Simulation summary

a free-standing (110) film of 5 cation layers cut from zinc blende (F-43m) ZnO (indexed on a 4.5 × 4.5 × 4.5 Å cell, bare) was studied in r²SCAN+rVV10 (remark: not checked against measurements), where its bond length averaged over cation layer 1 as counted from each of the two surfaces equals 1.876 Å, its bond length averaged over cation layer 2 as counted from each of the two surfaces equals 1.968 Å and its bond length averaged over cation layer 3 as counted from each of the two surfaces equals 1.975 Å.
Within r²SCAN+rVV10, a free-standing (001) slab of polar orthorhombic (Pca21) Hf$_{0.5}$Zr$_{0.5}$O$_2$ with 6 cation layers (polar axis c, Hf and Zr in alternate planes, with 1 × (NH2⁻ added on the positive face and H⁺ added on the negative face) per 26 Å² cell) (remark: not checked against measurements) is found to have a mean metal–ligand bond distance ⟨d⟩ in metal layer 1 numbered from the positive polar face of 2.086 Å, a mean metal–ligand bond distance ⟨d⟩ in metal layer 2 numbered from the positive polar face of 2.143 Å, a mean metal–ligand bond distance ⟨d⟩ in metal layer 3 numbered from the positive polar face of 2.141 Å, a mean metal–ligand bond distance ⟨d⟩ in metal layer 4 numbered from the positive polar face of 2.141 Å, a mean metal–ligand bond distance ⟨d⟩ in metal layer 5 numbered from the positive polar face of 2.140 Å and a mean metal–ligand bond distance ⟨d⟩ in metal layer 6 numbered from the positive polar face of 2.100 Å.
Within r²SCAN+rVV10, a free-standing (111) film of 5 cation layers cut from polar orthorhombic (Pca21) HfO2 (polar axis c, with 2 × (O replaced by NH) on each face per 45 Å² cell) (remark: not checked against measurements) is found to have a mean metal–ligand bond distance ⟨d⟩ in metal layer 1 numbered from the positive polar face of 2.131 Å, a mean metal–ligand bond distance ⟨d⟩ in metal layer 2 numbered from the positive polar face of 2.122 Å, a mean metal–ligand bond distance ⟨d⟩ in metal layer 3 numbered from the positive polar face of 2.128 Å, a mean metal–ligand bond distance ⟨d⟩ in metal layer 4 numbered from the positive polar face of 2.143 Å and a mean metal–ligand bond distance ⟨d⟩ in metal layer 5 numbered from the positive polar face of 2.113 Å.
a free-standing (-111) film of 2 cation layers cut from monoclinic (P21/c) ZrO2 (bare) was studied in r²SCAN+rVV10 (remark: not checked against measurements), where its bond length averaged over cation layer 1 as counted from each of the two surfaces equals 2.123 Å.
an unsupported (101) slab of rutile GeO$_2$ (space group P42/mnm) containing 6 cation layers (2×1 cell, with 1 H2O taken up on each face per 46 Å² cell) was studied in r²SCAN+rVV10 (remark: not checked against measurements), where its bond length averaged over cation layer 1 as counted from each of the two surfaces equals 1.857 Å, its bond length averaged over cation layer 2 as counted from each of the two surfaces equals 1.887 Å and its bond length averaged over cation layer 3 as counted from each of the two surfaces equals 1.888 Å.
Within r²SCAN+rVV10, a theta-Al$_2$O$_3$ (001) slab model (space group C2/m, 6 cation layers, no substrate) (indexed on a 11.8 × 2.9 × 5.6 Å cell, 2×1 cell, with 1 × (O replaced by 2 Cl) on each face per 34 Å² cell) (remark: not checked against measurements) is found to have a bond length averaged over cation layer 1 as counted from each of the two surfaces of 1.894 Å, a bond length averaged over cation layer 2 as counted from each of the two surfaces of 1.846 Å and a bond length averaged over cation layer 3 as counted from each of the two surfaces of 1.850 Å.
Within r²SCAN+rVV10, an isolated slab of 3 cation layers cleaved from bulk α-Ga$_2$O$_3$ (corundum, R$\bar{3}$c) along the (11$\bar{2}$0) plane (indexed on a 5.0 × 5.0 × 13.4 Å cell, bare) (remark: not checked against measurements; it may have no barrier to the lower form; only metastable) is found to have a bond length averaged over cation layer 1 as counted from each of the two surfaces of 1.938 Å and a bond length averaged over cation layer 2 as counted from each of the two surfaces of 1.975 Å.